Computed values

1. SrNi2ZnF8 in Cmmm, S substituting for F (next to 2 Ni and 1 Zn), 1 in 32: DFT (PBEsol) substitution energy 3.33 eV
2. Mg2Cd4SSe5 in Pm, monoclinic, point defect Sb_{Se} (site 1 of 5), 1 in 10: PET-OMat-S (machine-learned potential) substitution energy 2.62 eV
3. NbMo2ReTe8 in Pmm2, orthorhombic, point defect Bi_{Te} (site 4 of 4), 1 in 32: PET-OMAD-S (machine-learned potential) (remark: doubtful: it includes the strain energy of another functional's geometry) substitution energy 0.98 eV
4. PdAl2 in Fm-3m, cubic, point defect Sc_{Al}, 1 in 16: SevenNet-0 (machine-learned potential) substitution energy -0.14 eV
5. LaPt2B in P3_212, trigonal, point defect Sr_{La}, 1 in 9: r²SCAN+SOC (remark: doubtful: it includes the strain energy of another functional's geometry) substitution energy 0.72 eV
6. bismuth dioxide in C2/c, monoclinic, point defect Zr_{Bi} (6-fold site), 1 in 12: r²SCAN+D3(BJ)+SOC substitution energy -6.75 eV
7. anorpiment (arsenic trisulfide), point defect Sb_{S} (site 5 of 6), 1 in 24: DFT-LDA (remark: doubtful: it includes the strain energy of another functional's geometry) substitution energy 1.58 eV
8. ordered Ge0.5Si2.5C in P3m1, trigonal, point defect P_{C} (next to 4 Si), 1 in 8: DFT (r2SCAN) substitution energy -0.64 eV
9. Zr5BSn3 in P6_3/mcm, hexagonal, point defect Bi_{Sn}, 1 in 12: r²SCAN+SOC (remark: doubtful: it includes the strain energy of another functional's geometry) substitution energy 0.40 eV
10. MgLa2GeO6 in R-3, rhombohedral, point defect Cd_{Mg}, 1 in 4: hybrid DFT (HSE06) (remark: doubtful: two programs disagree under PBEsol) substitution energy 4.57 eV
11. Sc5Ti3N8 in R-3m, rhombohedral, point defect In_{Sc} (site 3 of 3), 1 in 10: PET-MAD-S 1.6 (machine-learned potential) substitution energy 5.59 eV
12. ordered In0.375Ga0.625As in Fmm2, orthorhombic, point defect Ge_{As} (next to 4 Ga), 1 in 16: DFT (PBEsol) substitution energy 1.03 eV
13. ScTaRuIr in F-43m, cubic, point defect Mo_{Ta}, 1 in 8: r²SCAN+SOC substitution energy 1.42 eV
14. In3Ga5Se4S4 in P1, P substituting for S (site 2 of 4), 1 in 8: HSE06+D3(BJ) (remark: doubtful: it includes the strain energy of another functional's geometry) substitution energy 2.22 eV
15. BaLa2ZnO5 in I4/mcm, Ca substituting for Ba, 1 in 4: hybrid DFT (HSE06) substitution energy 0.64 eV
16. Ba2SrIn in P4mm, tetragonal, point defect Ca_{Ba} (12-fold site), 1 in 16: PET-OMat-S (machine-learned potential) substitution energy 0.09 eV
17. KHS in Cmcm, P substituting for S, 1 in 8: PET-OMat-S+D3(BJ) (machine-learned potential) substitution energy 2.85 eV
18. In3P2Sb in P2_1, monoclinic, point defect Ge_{Sb}, 1 in 4: SevenNet-0 (machine-learned potential) substitution energy 0.32 eV
19. Li3TaSSe3 in R3m, rhombohedral, point defect Cl_{Se}, 1 in 12: r²SCAN+D3(BJ) substitution energy 0.38 eV
20. Ga5AlAs5Sb in Cm, S substituting for Sb, 1 in 4: DFT (PBEsol) (remark: doubtful) substitution energy -0.68 eV
21. Ru6CoCuAl8 in P4/mmm, tetragonal, point defect Fe_{Co}, 1 in 4: DFT (r2SCAN) (remark: doubtful) substitution energy 0.03 eV
22. MgZnSeTe in R3m, rhombohedral, point defect P_{Se}, 1 in 16: DFT (r2SCAN) substitution energy 2.63 eV
23. Pd4Cu3As in I4/mmm, tetragonal, point defect P_{As}, 1 in 4: PET-OMat-S (machine-learned potential) substitution energy -0.08 eV
24. Hf2Sn in I4/mcm, tetragonal, point defect As_{Sn}, 1 in 8: DFT (r2SCAN) substitution energy -1.45 eV